r²SCAN run on Sc2PO (R-3m) finished: ρλ figure of merit along the worst transport axis = 15.3 ×10⁻¹⁶ Ω m²